With PBEsol ΔSCF on r2SCAN+rVV10 geometries, we obtain for a Ti atom (in I2Ti; bonded to 2 I, and to 2 O of the surface) of the adsorbed product of the step O-H* + O-TiI3* → (O)2TiI2* + HI (earlier: TiI4 binds at O-H and loses I as HI) on non-crystalline SiO2 carrying 4.1 OH per nm² of surface (areal coverage of 0.69 per square nanometer) (remark: its lab check passed, but had no case like this; one small patch, and a learned potential made the glass; the surface is metastable, as it has a lower form; its calibration, in a metal, may not carry over; the product may have lower forms; less sure for a transition metal in a compound) a BE(Ti 2p3/2) relative to E_vac of the surface prior to adsorption (single-line experimental calibration) of 462.97 eV. With DD-PBE0 on HSE06 geometries, we obtain for a F_{O}-F_{O} pair in ordered Hf0.5Zr0.5O2 [Pc, no. 7] (polar orthorhombic phase, Hf and Zr in alternate (001) planes, charge -1, spin 1/2, on the O site with 1 Hf and 2 Zr at a mean 2.11 Å and the O site with 1 Hf and 2 Zr at a mean 2.11 Å, about C1 symmetry, nucleus: Hf with 7 O at 2.04 to 2.23 Å, 3.5 Å from the atom with the most spin) (remark: this charge is never the stable one) a local spin population from Voronoi analysis of 0.059 electrons. Calculations on the W knock-on in WSe2 (tungsten(IV) selenide) (2H polytype, 6-fold Se-coordinated, 150-atom supercell at 0 K, r2SCAN+rVV10 lattice constants, recoil along [1 -0.71 -0.29 -0.73], 24° from the nearest bond direction, impact parameter 1.0 Å to the Se atom 2.3 Å ahead) with r2SCAN molecular dynamics yield a maximum kinetic energy of any atom other than the PKA at a recoil energy of 6.91 eV of 2.3 eV, a maximum kinetic energy of any atom other than the PKA at a recoil energy of 11.9 eV of 4.5 eV, a maximum kinetic energy of any atom other than the PKA at a recoil energy of 17.2 eV of 6.9 eV, a maximum kinetic energy of any atom other than the PKA at a recoil energy of 20.6 eV of 8.5 eV, a maximum kinetic energy of any atom other than the PKA at a recoil energy of 24.8 eV of 10.5 eV and a maximum kinetic energy of any atom other than the PKA at a recoil energy of 27.1 eV of 11.5 eV. Calculations on a C atom (in C6H19HfN4; bonded to 3 H and N; one of 2 alike) of the adsorbed product of the step N-Hf(NEtMe)3* + N2H4 → N-Hf(NEtMe)2(NHNH2)* + HNEtMe (earlier: Hf(NEtMe)4 binds at N-H and loses NEtMe as HNEtMe) on β-Si3N4(0001) (6.0 NH2/nm², 6.0 NH/nm²) (areal coverage of 0.67 per square nanometer) with HSE06 ΔSCF on r2SCAN+rVV10 geometries (remark: not checked against measurements; the product may have lower forms) yield a core-level C 1s binding-energy shift relative to C bonded to 3 H and N in gaseous Hf(NEtMe)4, a mean over 4 such atoms of -1.45 eV. With r2SCAN, we obtain for a near-interface Si-O bond in monoclinic HfO2(001) on a-SiO2 (0.6 Å into the amorphous SiO2 from interface 1, total charge 0, reaction: Si-O + NH3 → Si-NH2 + H-O) (remark: one path at one site in one model; the bonds that change differ from those named; more than one step, with one saddle converged; not checked against measurements) a relative energy of the transition state (zero: separated neutral site and NH3 gas molecule) of 1.39 eV. Calculations on the reaction Ni(CH2CHCH2)(Cp)* + H* → Ni(CH2CHCH2)* + CpH* on Ni/Si-terminated NiSi(010) (axes b < a < c) with harmonic transition-state theory on optB88-vdW//rev-vdW-DF2 (remark: the same calculation in rev-vdW-DF2 missed its lab check on barriers; the saddle is only one stage's, and another may be higher; DFT didn't follow the whole path) yield a common logarithm of the rate constant of the forward reaction in s⁻¹ per site, at 200 °C and unit coverages of 2.7, a common logarithm of the rate constant of the forward reaction in s⁻¹ per site, at 300 °C and unit coverages of 4.5, a common logarithm of the rate constant of the forward reaction in s⁻¹ per site, at 400 °C and unit coverages of 5.8 and a log10 of the reverse rate constant in s⁻¹ at 300 °C, per site at unit coverages of -9.4. Calculations on SiBrI3_ad → SiI3_ad + Br_ad on TiSi2(021) (C49 phase, Si termination, axes b > c > a) with RPBE//rev-vdW-DF2 (remark: a lower path, on which other bonds change too, may exist; further bonds break past the saddle) yield a TS energy vs. gas-phase reactant of 0.90 eV. With PBEsol ΔSCF on r2SCAN+rVV10 geometries, we obtain for a surface Ta atom (bonded to 10 Ta, and to Si of the adsorbate; 0.1 Å above the adsorbate-free surface's top heavy atom) beside the adsorbed product of the step SiH3* → SiH2* + H* (earlier: SiH4 dissociates at its bond to H) on pristine Ta(110) (areal coverage of 0.81 per square nanometer) (remark: its lab check passed, but had no case like this; the product may have lower forms) a binding energy of the Ta 4f7/2 photoemission line (zero at the Fermi level, calibrated using one measured line) of 22.01 eV and a XPS chemical shift of Ta 4f7/2 from the substrate component of 0.44 eV. With BEEF-vdW on rev-vdW-DF2 geometries, we obtain for an ordered monolayer of the carboxylic acid C11H5F17O2 (R-COOH → RCOO* + H*, R = 1H,1H,2H,2H-perfluorodecyl, H* on a surface anion) on adsorbate-free rutile-type TiO2(110) (remark: not checked against measurements; sensitive to the slab's thickness; a small difference, which magnifies errors; at one density or more, protons moved, so the layer isn't quite the equation's product) a ΔE_rxn per additional molecule for a coverage change from 2.61 to 3.49 nm⁻² (exothermic if negative) of -1.7 eV. With HSE06 on r2SCAN geometries, we obtain for the 12 In atoms in amorphous InGaO_x (In/Ga = 1/5) (melt-quench model no. 5, without defects) (remark: such values missed their lab check, which had only other elements; a learned potential made the glass) a mean absolute ¹¹⁵In NQCC (C_Q) over all In nuclei of 255 MHz, a mean abs(C_Q) of ¹¹⁵In (5 sites, In–O CN = 5) of 235 MHz and a mean abs(C_Q) of ¹¹⁵In (7 sites, In–O CN = 6) of 269 MHz. Calculations on Si on F's site in rhombohedral YOF [R-3m] with HSE06 (remark: the host's gap may be too narrow) yield a (-/0) acceptor level below the conduction band of 1.80 eV. With r2SCAN+rVV10//rev-vdW-DF2, we obtain for W(CH2)(CH3)5* dissociation into W(CH3)5* and CH2* on W(110) (remark: the same calculation in rev-vdW-DF2 missed its lab check) an energy barrier for the surface reaction from the adsorbed initial state of 0.09 eV. Calculations on the reaction AlCl3* → AlCl2* + Cl* on Al-terminated Al3Ti(110) precovered with 17.9 Ti per nm² (1.4 nm² cell) with harmonic transition-state theory on rev-vdW-DF2 (remark: this method missed its lab check on clean surfaces' barriers; the surface itself rearranges; the program warned about an electronic state; may be too fast, as any rise to the separated fragments isn't counted) yield a log10 of the reactive sticking coefficient at 300 °C of 0.0. Calculations on an O atom (neighbours Ga at 1.96 Å (which has 5 O), In at 2.08 Å (5 O), In at 2.14 Å (4 O); 3.33 Å from the defect) at an O vacancy holding one H (charge 0; as H on metal; the missing O was bonded to 2 In and 1 Ga; nearest metals Ga at 2.0 Å, In at 2.3 Å, In at 2.9 Å, Ga at 3.0 Å and In at 3.5 Å) in underdense amorphous InGaZnO4 of density 5.24 g/cm³ with HSE06 on r2SCAN geometries (remark: not checked against measurements; a learned potential made the glass; it may ionize in a larger cell; this form is never the stable one in HSE06) yield a ¹⁷O isotropic hyperfine coupling constant of -54.2 MHz, a ¹⁷O hyperfine principal value (smallest in magnitude) of -41.6 MHz, an oxygen-17 principal hyperfine parameter A of intermediate magnitude of -42.1 MHz and a largest-magnitude principal value of the ¹⁷O hyperfine tensor of -78.9 MHz. Calculations on Fe on Ge's site in diamond-cubic Ge [Fd-3m] (in its lowest form at each charge) with HSE06 yield a minimum eigenvalue of the elastic dipole tensor P(q = -2), electron chemical potential at the VBM (positive for a defect that expands the host) of 1.8 eV, a middle eigenvalue of the elastic dipole tensor, charge state -2, EF at the valence band maximum (positive for lattice expansion) of 1.8 eV and a highest principal component of the elastic dipole tensor, P_max (charge state -2, Fermi level at the valence band maximum, positive for expansion of the host) of 2.9 eV. With RPBE//rev-vdW-DF2, we obtain for SiH2CH3 adsorbed on CsCl-type RuSi(110), Ru/Si termination, Si precoverage 14.4 nm⁻² (supercell area of 0.97 nm²) (remark: the same calculation in rev-vdW-DF2 missed its lab check on clean surfaces; the surface itself rearranges) a formation energy E_f with respect to gaseous CH4, SiH4 and H2 of 0.32 eV and an adsorption energy relative to that on the clean surface (positive = destabilized) of 0.75 eV. Calculations on a shorted capacitor of wurtzite Al0.67Sc0.33N (0001) between W(110) electrodes (8 cation planes thick, ordered alloy with zigzag chains of the rarer cation, bcc W strained to fit the film, abrupt single-domain model, with 1 N added for each outermost cation at its top interface, at the bottom electrode) with RPBE on r2SCAN+rVV10 geometries (remark: the same calculation in r2SCAN+rVV10 missed its lab check; an electrode reconstructed; includes any change in the interface's bonding) yield a change in electron Schottky barrier height on polarization reversal (P away from minus toward the electrode) of -0.28 eV. Calculations on an O atom (bonded to Mo; accepting an H bond from N; one of 2 alike) of intact adsorbed MoO2Cl2 on aminated monoclinic HfO2(001), with 3.8 bridging NH2 and 3.8 bridging OH per nm² (coverage 0.95 per nm²) with HSE06 ΔSCF on r2SCAN+rVV10 geometries (remark: its lab check passed, but had no case like this; the surface is metastable, as it has a lower form) yield a BE(O 1s) relative to E_vac of the surface prior to adsorption (single-line experimental calibration) of 535.35 eV and a XPS chemical shift of O 1s from the substrate component of 0.66 eV. Calculations on monolayer NbOI2 in the NbOI2-type structure (at +4% biaxial strain, uniform polarization reversal at fixed lattice, at the transition state) with r2SCAN+rVV10 (remark: not checked against measurements) yield a d_min(Nb–O) for Nb with CN = 6 of 1.78 Å, a longest Nb-O distance for 6-coordinate Nb of 2.27 Å, a d_min(Nb–I) for Nb with CN = 6 of 2.78 Å and a longest Nb-I distance for 6-coordinate Nb of 2.93 Å. With PBEsol ΔSCF on HSE06 geometries, we obtain for an O atom (bonded to 2 Si at 1.61 to 1.63 Å with an angle of 137°; 4.7 Å from the defect's centre; 5.3 Å into the amorphous SiO2 from the interface at the C face (000-1) of 4H-SiC) at an O vacancy (charge 0; 2.5 Å into the amorphous SiO2 from the interface at the C face (000-1) of 4H-SiC) in a stack of SiO2/4H-SiC structure with polar interfaces (remark: atoms' shifts narrowly missed their lab check; one small model of the interface) an O 1s CLS vs. the same atom with the defect absent of -0.04 eV, an initial-state part of the defect-induced O 1s BE shift (same atom, with vs. without the defect) of 0.03 eV and an O 1s chemical shift due to final-state effects, relative to the same atom in the defect-free system of -0.07 eV. With r2SCAN molecular dynamics, we obtain for the recoil ejection of F from the surface of rearranged form of amorphous Al2O3 with F (kick along the outward normal to the F atom, which has 1 F-Al bond to the surface and is outermost, 1.11 nm² cell at 0 K) (remark: not checked against measurements; a learned potential made the glass) an outward E_kin of F after escape (estimate for 8.471 eV recoil) of 0.17 eV and an outward E_kin of F after escape (estimate for 10.15 eV recoil) of 2.26 eV. With r2SCAN+rVV10, we obtain for the reaction Al(tfac)3* → Al vacancy + Al(tfac)3(g) (tfac = trifluoroacetylacetonate) at a top Al atom (originally bonded to 5 F) on fivefold-coordinated site on the α-AlF3 (01-12) surface (1.92 nm² supercell) (remark: not checked against measurements; a state may be metastable; crowded by its periodic images) an etch product desorption energy of 3.63 eV. With r2SCAN+rVV10//rev-vdW-DF2, we obtain for the reaction AlH2(N(CH3)2)* → AlH2* + N(CH3)2* on Al/Cu-terminated η2-CuAl(001) (axes b < c < a) (remark: the same calculation in rev-vdW-DF2 missed its lab check) an energy barrier for the surface reaction from the adsorbed initial state of 1.27 eV and a TS energy vs. gas-phase reactant of -1.64 eV. Calculations on a 3-layer stack of MoSe2 in AbA BcB CaC stacking (sites lettered from the bottom, anions in capitals) with optB86b-vdW (remark: not checked against measurements; sensitive to the choice of valence shells) yield an interlayer binding energy Eb per interface of 24.95 meV Å⁻².